First-principles data

With r2SCAN meta-GGA, we obtain for MgV2O6(001) (space group C2/c, no. 15) (10.8 Å thin film) an ionisation energy of 8.6 eV.